| Formula | Case | Theory | Remark | Result |
|---|---|---|---|---|
| oxygen vacancy (V_O) close to the interface between amorphous SiO$_2$ and amorphous InGaZnO$_4$ (model 2) | 0.5 Å into the amorphous InGaZnO4 from interface 2, at a site bonded to 2 In + 1 Si | HISS | one site in one model; a metastable level in HSE06; the same calculation in HSE06 missed its lab check | (+1/0) charge transition level above the VBM of amorphous InGaZnO$_4$ 2.29 eV |
| near-interface O vacancy with added NH, for a-Al$_2$O$_3$ on a-InGaZnO$_4$ | 2.0 Å into the amorphous Al2O3 from interface 1 | HSE06 | one site in one model; includes a wider rearrangement of the stack; this method missed its lab check | (+3/+2) charge transition level above the VBM of amorphous InGaZnO$_4$ 1.27 eV |